DFT results

| Formula | Symmetry | Functional | Result |
|---|---|---|---|
| Pt5ZrMg4 | P4/mmm | DFT-r2SCAN | shortest Mg–Pt bond length 2.72 Å; shortest Zr–Pt bond length 2.87 Å |
| NiRb2F4 | I4/mmm | r2SCAN+U | m_e* (∥ ab) 3.6 mₑ |
| CaNi2(P2O7)2 | P1 | r2SCAN+U | K_0 68 GPa |
| La2AgZn6 | Fm-3m | DFT-r2SCAN | DOS(E_F) 0.82 per eV per atom |